DFT results

Task: estimate the PET-MAD-S 1.6 (machine-learned potential) result for Cd3MgSSeTe2 (Pm).
Answer: bulk modulus 44 GPa

Q: What does PBEsol give for Cu2HgSSnTe3 (Cm)?
A: The bulk modulus is 56 GPa.

Task: estimate the PET-OMat-S (machine-learned potential) result for AlGeSc2Si (Imm2).
Answer: bulk modulus 91 GPa

Q: What does PET-OMat-S (machine-learned potential) give for AgCuGa2Pt4 (Cmmm)?
A: The bulk modulus is 177 GPa.

Task: estimate the PBEsol result for GeNb3Si3W (Pm).
Answer: bulk modulus 183 GPa

Q: What does HSE06 give for CuNb (P6_3/mmc)?
A: The bulk modulus is 160 GPa.

Q: What does PBEsol give for AuGaZn2 (P4/mmm)?
A: The bulk modulus is 100 GPa.

Task: estimate the PBEsol result for CdLiNbPt (F-43m).
Answer: bulk modulus 154 GPa